DFT results

| Formula | Symmetry | System | Functional | Remark | Result |
|---|---|---|---|---|---|
| GaN(0001̄) with adsorbed H | - | reaction B(C2H5)3(g) + H* → B(C2H5)2* + C2H6(g) (exchange with a surface group; the molecule's C atom bonds to the surface group's H atom, and the rest of the molecule stays on the surface) at a surface N atom, 3/4 ML H, 1.05 nm² supercell | transition-state theory on HSE06-D3(BJ)//r2SCAN+rVV10 | not checked against measurements | log10 of the rate constant in s⁻¹ from the adsorbed state at 700 °C 1.6; log10 of the rate constant in s⁻¹ from the adsorbed state at 900 °C 3.5; log10 of the rate constant in s⁻¹ from the adsorbed state at 1100 °C 4.8 |
| vacant O site near the interface of SiO₂ on 4H-SiC (0001) and (000-1) | - | 5.6 Å into the amorphous SiO2 from interface 2, the C face, (000-1), of 4H-SiC against SiO2, total charge 0, reaction: Si-Si + H2 → Si-H + H-Si | r2SCAN | one path at one site in one model; not checked against measurements | energy of the reaction-path starting point relative to the neutral site and H₂ at infinite separation 0.02 eV; saddle-point energy relative to the neutral site and H₂ at infinite separation 2.46 eV; energy of the final state with respect to the neutral site plus free H₂ -0.42 eV |
| alpha-Al₂O₃ | - | La-for-Al substitution complexed with a Zr-for-Al substitution, charge +2, spin 1/2, about C1 symmetry, nucleus: O with 3 Al at 1.87 to 1.94 Å, 1 O at 2.09 Å and 1 La at 2.21 Å, 2.09 Å from the atom with the most spin | PBEsol on HSE06 geometries | - | ¹⁷O isotropic hyperfine coupling constant -49.8 MHz; anisotropic part b of the ¹⁷O hyperfine interaction (A∥ = a_iso + 2b) -52.5 MHz; oxygen-17 quadrupole coupling constant (QCC) -3.98 MHz; ∫(ρ↑ − ρ↓) dV over the atom's Voronoi cell 0.315 electrons |
| substitutional F on the O site in amorphous Ga-Zn-O (Ga:Zn = 1:1) | - | O site with O–Ga bonds of 1.85, 1.86 and 1.87 Å before defect formation, εF at the CBM, μ = ½E(F₂) and ½E(O₂) | HISS | a learned potential made the glass; not checked against measurements; one site in one model; the ion has left its site, so it's more like an interstitial near a neutral vacancy; includes a lasting rearrangement of the glass | formation energy of the defect in the -1 charge state 0.27 eV |
| Si₂H₆* → SiH₃SiH₂* + H* over Si-terminated TaSi₂(101̄2) in the presence of 7.9 CH₃O per nm² | - | slab cell with a surface area of 1.53 nm² | RPBE//rev-vdW-DF2 | the surface itself rearranges; the layer rearranges into a lower form than its reference; an adsorbed state may be short-lived; it may split as it lands; the layer has a lower arrangement that the search missed; counts from the reactant's rearranged layer; the top may be too high, as its layer is in a higher form than the reactant's; the search may have missed a lower arrangement of the layer; may include a further rebuilding of the surface; the barrier may be far too high, as the top wasn't joined to the reactant; no saddle, as the path falls straight to the products; the reactant is unbound in this method, so this means little | peak energy of the proposed reaction pathway with respect to the adsorbed reactant 1.14 eV |
| AlN:Zn,Ti (8.33 and 8.33 cat%, respectively), layered hexagonal structure with the layers fixed flat | - | εxx = εyy = +3% referred to the wurtzite phase's (0001) plane, one SQS realization, Al₄₀Zn₄Ti₄N₄₈ | r2SCAN | the same calculation in HSE06 missed its lab check | theoretical E_gap (counting any defect levels) 1.48 eV |
| an O vacancy near the interface of Al2O3 on In-terminated InAs(001) | - | 3.2 Å into the amorphous Al2O3 from interface 2, the lower cation-terminated (001) face of InAs against Al2O3, at a site bonded to 3 Al | HISS | one site in one model; one charge is only metastable; includes a wider rearrangement of the stack; a nearby site is lower; a lower state of another sort isn't counted; a lower structure may be missing; the same calculation in HSE06 missed its lab check | (+2/+1) charge transition level above the VBM of InAs 3.77 eV; (+2/0) charge transition level above the VBM of InAs 2.40 eV |
| α-quartz SiO₂ | P3₂21 | Hf-for-Si substitution complexed with a N-for-O substitution, charge +2, spin 1/2, about C1 symmetry, nucleus: O with 1 N at 1.32 Å and 1 Si at 1.74 Å, 1.32 Å from the atom with the most spin | HSE06 | - | ¹⁷O isotropic hyperfine coupling constant -33.5 MHz; anisotropic part b of the ¹⁷O hyperfine interaction (A∥ = a_iso + 2b) -52.9 MHz; oxygen-17 quadrupole coupling constant (QCC) -12.7 MHz; asymmetry parameter η 0.58; ∫(ρ↑ − ρ↓) dV over the atom's Voronoi cell 0.289 electrons; s contribution to the site's PAW-sphere spin magnetisation 0.006 electrons |